{"compound": "cubic PdP3", "space_group": "Im-3", "method": "optB88-vdW//rev-vdW-DF2", "remark": "not checked against measurements; counts from a falsely ferromagnetic state of an element", "ΔHf(298 K) from Pd(s) and P(s, black), harmonic approximation [eV atom⁻¹]": -0.249}